[r²SCAN+U] tetragonal strontium magnesium molybdate: ρ = 5.28 g/cc, E_compound − E_competing phases = -35 meV atom⁻¹
[DFT (r2SCAN)] KV3O6(SeO3)2 (Cm): ρ = 3.17 g/cc, crystal binding energy relative to isolated atoms = 4.88 eV atom⁻¹
[DFT (r2SCAN)] Sr2Pd2Al (Immm): ρ = 5.58 g/cc, E_compound − E_competing phases = 17 meV atom⁻¹, crystal binding energy relative to isolated atoms = 3.75 eV atom⁻¹, density of states at the Fermi energy = 0.39 per eV per atom
[DFT (r2SCAN)] LiLa2VO6 (C2): ρ = 5.10 g/cc, E_compound − E_competing phases = 39 meV atom⁻¹, crystal binding energy relative to isolated atoms = 6.33 eV atom⁻¹
[DFT (r2SCAN)] Sc4Ru3Al (Im-3m): ρ = 6.24 g/cc, E_compound − E_competing phases = 57 meV atom⁻¹, crystal binding energy relative to isolated atoms = 5.39 eV atom⁻¹, density of states at the Fermi energy = 0.59 per eV per atom
[DFT (r2SCAN)] beta-BiBO, no spin: ρ = 5.17 g/cc, crystal binding energy relative to isolated atoms = 5.98 eV atom⁻¹; vs experiment: BiB3O6 (α, C2): density 5.033 g/cm³ (single crystal)
[r²SCAN+rVV10] KMn2Bi2 (I4/mmm): ρ = 6.59 g/cc, E_compound − E_competing phases = 25 meV atom⁻¹, crystal binding energy relative to isolated atoms = 2.81 eV atom⁻¹, density of states at the Fermi energy = 0.29 per eV per atom
[DFT (r2SCAN)] KInAs4 (Pnma): ρ = 4.47 g/cc, crystal binding energy relative to isolated atoms = 2.81 eV atom⁻¹